- Ir7Co (space group #225), V_Ir[0], Wyckoff position 24d at (0, 0.25, 0.25), in the Ir-rich limit: DFT (r2SCAN) defect formation energy 2.11 eV
- monocalcium aluminate (CaAl2O4) (space group #11), O_i, optimal growth conditions for forming the defect: r2SCAN with HSE06 band edges (remark: further charges may be stable) formation energy with Fermi level at valence band top (charge +1) 1.96 eV, formation energy with Fermi level at valence band top (charge 0) 3.08 eV, formation energy with Fermi level at valence band top (charge -1) 5.77 eV, formation energy with Fermi level at valence band top (charge -2) 9.59 eV